First-principles data

CuSbF7 [Imma] was studied in r2SCAN, where its hole mass along the b-axis equals 29 m_e.